monoclinic Zr₈O₃N (No. 12) | r2SCAN | resistivity times mean free path along worst axis: 33.3 ×10⁻¹⁶ Ω m²